DFT results

At the r²SCAN+rVV10 level, cotunnite-type stannous chloride shows a magnetic moment of 0.00 μ_B/atom.
At the DFT-r2SCAN level, orthorhombic MnO₄Sc₂ in No. 74 shows a magnetic moment of 0.00 μ_B/atom.
According to DFT-r2SCAN, monoclinic Ag₈Ga₇O₁₆Pd in No. 12 has a magnetic moment of 0.00 μ_B/atom.
According to r²SCAN+U, rhombohedral C₁₆CdCo₁₅O₄₈ in No. 148 has a magnetic moment of 0.04 μ_B/atom.
At the DFT-r2SCAN level, Ba2Pb(AsO4)2 in R-3m shows a magnetic moment of 0.00 μ_B/atom.
At the r²SCAN+rVV10 level, triclinic Cd₈Hg₃RuSe₁₂ in No. 1 shows a magnetic moment of 0.08 μ_B/atom.
At the DFT-r2SCAN level, monoclinic Ge₂Mg₂Ni in No. 12 shows a magnetic moment of 0.00 μ_B/atom.
According to r²SCAN+rVV10, tetragonal Sr₃Zn in No. 123 has a magnetic moment of 0.00 μ_B/atom.
At the r²SCAN+rVV10 level, 2-manganese tetraphosphide shows a magnetic moment of 0.00 μ_B/atom.
At the DFT-r2SCAN level, tetragonal zirconium silicon sulfide in No. 129 shows a magnetic moment of 0.00 μ_B/atom.
According to DFT-r2SCAN, Pd3Ga in I4/mmm has a magnetic moment of 0.00 μ_B/atom.
According to DFT-r2SCAN, orthorhombic PdPt₂Si in No. 62 has a magnetic moment of 0.00 μ_B/atom.
At the r²SCAN+rVV10 level, orthorhombic As₂Ba₅O₂ in No. 46 shows a magnetic moment of 0.00 μ_B/atom.
According to DFT-HSE06, K2Mg3SiP4 in C222 has a magnetic moment of 0.00 μ_B/atom.
At the DFT-r2SCAN level, tetragonal Cu₂LiPd₅ in No. 139 shows a magnetic moment of 0.00 μ_B/atom.
At the DFT-r2SCAN level, monoclinic Fe₂LiN₃Sr₂ in No. 15 shows a magnetic moment of 0.00 μ_B/atom.
According to r²SCAN+U, trigonal CuMn₂O₆ in No. 162 has a magnetic moment of 0.33 μ_B/atom.
According to r²SCAN+rVV10, orthorhombic Cu₂Ga₃Sr in No. 63 has a magnetic moment of 0.00 μ_B/atom.
According to DFT-HSE06, Ca2SnO4 in Fd-3m has a magnetic moment of 0.00 μ_B/atom.
According to DFT-r2SCAN, tetragonal Mo₂NbO₆ in No. 136 has a magnetic moment of 0.00 μ_B/atom.
At the DFT-r2SCAN level, orthorhombic C₃Ta₂Zr in No. 71 shows a magnetic moment of 0.00 μ_B/atom.
At the r²SCAN+rVV10 level, tetragonal AuGaPd₂ in No. 123 shows a magnetic moment of 0.00 μ_B/atom.
According to DFT-r2SCAN, cubic Al₂₄CO₄₈Se₃Sr₁₆ in No. 216 (remark: the magnetic order is undecided) has a magnetic moment of 0.02 μ_B/atom.
According to r²SCAN+rVV10, LaNiI in P-3m1 has a magnetic moment of 0.00 μ_B/atom.
According to optB86b-vdW, ilmenite-type LiAsO3 in R-3 has a magnetic moment of 0.00 μ_B/atom.
At the DFT-r2SCAN level, orthorhombic GaNiTb₂ in No. 38 (remark: 4f moments left out) shows a magnetic moment of 0.00 μ_B/atom.
According to DFT-r2SCAN, hexagonal C₃NTi₈ in No. 186 has a magnetic moment of 0.00 μ_B/atom.
At the r²SCAN+U+rVV10 level, BiCrO3 in Pnma shows a magnetic moment of 0.00 μ_B/atom. Experiment gives BiCrO3 (C2/c) a saturation moment per atom of 0.01 μB (in a saturating field, approximate weak net moment of antiferromagnet, below 120 K).
According to r²SCAN+rVV10, tetragonal Ca₄S₅Sn in No. 139 has a magnetic moment of 0.00 μ_B/atom.
According to DFT-r2SCAN, orthorhombic MnPt₁₅Se₁₆ in No. 42 has a magnetic moment of 0.00 μ_B/atom.
At the r²SCAN+rVV10 level, orthorhombic Br₂Ca₃Si in No. 71 shows a magnetic moment of 0.00 μ_B/atom.
At the r²SCAN+rVV10 level, monoclinic Ca₂Fe₇O₁₁ in No. 12 shows a magnetic moment of 0.00 μ_B/atom.